Calculated properties

- theta-Al₂O₃, V_{Al}–Hf_{Al}, most stable geometry for each charge state: HSE06 (remark: not checked against measurements) relaxation volume for q = -2, EF at the VBM 5.0 Å^3, relaxation volume (charge state -2, electron reservoir at the CBM) -9.5 Å^3, formation energy shift per percent of tensile biaxial (001) strain, q = -2, at EF = EV 123 meV/%, strain derivative of the defect formation energy under uniaxial tension along [100], charge state -2, Fermi level at the VBM -132 meV/%